compound & space group & functional & remark & result \\
\hline
Sc2SbTe & P4/mmm & PBEsol & - & elastic constant C13 18.79 GPa; elastic constant C33 181.3 GPa; elastic constant C44 24.89 GPa; Drude plasma energy (mean over directions) 4.168 eV; Drude plasma energy (in the basal plane) 4.147 eV; Drude plasma energy (along c) 4.212 eV \\
HfZrLiZn & P4mm & PBEsol & - & elastic constant C13 75.73 GPa; elastic constant C33 103.5 GPa; elastic constant C44 51.34 GPa; Drude plasma energy (mean over directions) 3.753 eV; Drude plasma energy (in the basal plane) 3.673 eV; Drude plasma energy (along c) 3.909 eV \\
ZrPt2Cu & I4/mmm & HSE06 & - & elastic constant C13 164.7 GPa; elastic constant C33 312.1 GPa; elastic constant C44 97.19 GPa; Poisson's ratio (Hill average) 0.325; longitudinal speed of sound in a polycrystal 4.646 km/s; transverse speed of sound in a polycrystal 2.365 km/s \\
Ba2LaAu & P4/mmm & HSE06 & - & elastic constant C13 14.42 GPa; elastic constant C33 28.94 GPa; elastic constant C44 11.99 GPa; Poisson's ratio (Hill average) 0.299; longitudinal speed of sound in a polycrystal 2.340 km/s; transverse speed of sound in a polycrystal 1.252 km/s \\
VPd2Cu & P4/mmm & PBEsol & - & elastic constant C13 161.3 GPa; elastic constant C33 265.1 GPa; elastic constant C44 108.9 GPa; Poisson's ratio (Hill average) 0.325; longitudinal speed of sound in a polycrystal 5.472 km/s; transverse speed of sound in a polycrystal 2.784 km/s \\
SrBaBr2 & R-3m & PBEsol & - & elastic constant C13 15.80 GPa; elastic constant C33 32.11 GPa; elastic constant C44 3.42 GPa; Poisson's ratio (Hill average) 0.375; longitudinal speed of sound in a polycrystal 2.557 km/s; transverse speed of sound in a polycrystal 1.144 km/s \\
GaAl4As4P & I-4m2 & PBEsol & - & elastic constant C13 55.85 GPa; elastic constant C33 111.3 GPa; elastic constant C44 53.30 GPa; Poisson's ratio (Hill average) 0.266; Vickers hardness (empirical estimate) 6.241 GPa; longitudinal speed of sound in a polycrystal 5.862 km/s \\
HfTiZnCu & P4mm & PBEsol & - & elastic constant C13 114.2 GPa; elastic constant C33 154.1 GPa; elastic constant C44 81.66 GPa; Drude plasma energy (mean over directions) 3.775 eV; Drude plasma energy (in the basal plane) 4.203 eV; Drude plasma energy (along c) 2.723 eV \\
Ba2CaSb2 & P-3m1 & vdW-DF-cx & - & elastic constant C13 19.37 GPa; elastic constant C33 49.19 GPa; elastic constant C44 14.68 GPa; Poisson's ratio (Hill average) 0.384; longitudinal speed of sound in a polycrystal 2.924 km/s; transverse speed of sound in a polycrystal 1.269 km/s \\
SrMnAs & P4/nmm & rVV10 & not the ground state & elastic constant C13 26.05 GPa; elastic constant C33 36.02 GPa; elastic constant C44 19.35 GPa; largest spin moment on one atom 2.023 μB; Poisson's ratio (Hill average) 0.242; longitudinal speed of sound in a polycrystal 3.781 km/s \\
Cs2TeI4 & I4/mmm & PBEsol & - & elastic constant C13 4.83 GPa; elastic constant C33 12.02 GPa; elastic constant C44 4.97 GPa; Poisson's ratio (Hill average) 0.246; longitudinal speed of sound in a polycrystal 1.815 km/s; transverse speed of sound in a polycrystal 1.053 km/s \\
ZrSi2O6 & P-31m & r²SCAN & - & elastic constant C13 162.4 GPa; elastic constant C33 406.0 GPa; elastic constant C44 161.0 GPa; Poisson's ratio (Hill average) 0.262; longitudinal speed of sound in a polycrystal 9.946 km/s; transverse speed of sound in a polycrystal 5.652 km/s \\